First-principles data

At the LDA level, Al4Sb3N in P-43m, no. 215 shows an atomic volume of 22.5 Å³ per atom. At the r2SCAN level, Ga3Al2InN6 in P31m, no. 157 shows an atomic volume of 11.6 Å³ per atom.